Computed values

Ca<sub>5</sub>MgTe<sub>5</sub>S (Cm) by r2SCAN+rVV10 (remark: doubtful) => electron effective mass m* 0.38 m_0